Calculated properties

## Pa2HfSiN2 [P63/mmc]
r2SCAN meta-GGA results
minimum matching area A_min on diamond(001) for a misfit tolerance of 2%: 127 Å²